| Compound | Symmetry | Case | Functional | Remark | Result |
|---|---|---|---|---|---|
| In3Sc4N7 | C2/m, No. 12 | - | DFT-PBE | - | computed band gap Eg 1.43 eV |
| LaTeF | P4/nmm, No. 129 | - | PET-MAD-S 1.6 (machine-learned potential) | without LO-TO splitting | highest optical phonon frequency at Γ 258 cm^-1 |
| Mo3PtTe8 | Pmm2, No. 25 | biaxial ε∥ = +1.5%, (010) plane | rVV10 | - | average DOS within approximately ±0.4 eV of the Fermi level 0.431 states/eV per atom; ΔE vs. the undeformed cell 3.803 meV per atom; avg. in-plane stress (+ = tension) 1.509 GPa |
| ordered W0.75Mo0.25Te2 | P-6m2, No. 187 | biaxial ε∥ = -1.5%, (0001) plane | rev-vdW-DF2 | - | perpendicular strain ε⊥ along the (0001) normal 0.772 % |